Computed values

Calculations on Bi3SbTe6 (P2_1/m, #11) with HSE06 yield a calculated VBM–CBM gap of 0.9 eV.